First-principles data

formula; symmetry; system; theory; result
MnFeAl2; No. 123; -1.5% strain along [100], no Poisson relaxation; optB86b-vdW; "electronic density of states near the Fermi level (within about 0.2 eV) 0.799 states/eV per atom; ⟨vF⟩ 2.702 10⁵ m/s; near-EF spin polarization -55.38 %; largest atomic spin magnetic moment 2.093 μ_B"
CoNiAl2; P4/mmm; -; LDA; "electronic density of states near the Fermi level (within about 0.2 eV) 0.546 states/eV per atom; ⟨vF⟩ 3.963 10⁵ m/s"